formula & space group & functional & calculated band gap [eV] \\
\hline
Ba$_2$PbTiO$_6$ & #225 & an optimally tuned hybrid with spin-orbit coupling & 3.34 \\